First-principles data

r2SCAN+rVV10//rev-vdW-DF2 gives NH adlayer on the Mo(321) surface (periodic surface cell of 1.11 square nanometres) (remark: the surface itself rearranges; a forced packing, past saturation) an average formation energy per adsorbate at a coverage of 21.6 nm⁻², relative to gas-phase NH<sub>3</sub> and H<sub>2</sub> of 0.05 eV. RPBE//rev-vdW-DF2 predicts that CH<sub>3</sub>O adlayer on the Ru(0001) surface (periodic surface cell of 1.02 square nanometres) has an average formation energy ΔE<sub>form</sub> per adsorbed species at 8.8 adsorbates/nm², with gaseous CH<sub>4</sub>, H<sub>2</sub>O and H<sub>2</sub> as references of 1.71 eV, an average formation energy ΔE<sub>form</sub> per adsorbed species at 9.8 adsorbates/nm², with gaseous CH<sub>4</sub>, H<sub>2</sub>O and H<sub>2</sub> as references of 1.91 eV, an average formation energy ΔE<sub>form</sub> per adsorbed species at 10.8 adsorbates/nm², with gaseous CH<sub>4</sub>, H<sub>2</sub>O and H<sub>2</sub> as references of 2.12 eV and an average formation energy ΔE<sub>form</sub> per adsorbed species at 11.8 adsorbates/nm², with gaseous CH<sub>4</sub>, H<sub>2</sub>O and H<sub>2</sub> as references of 2.30 eV.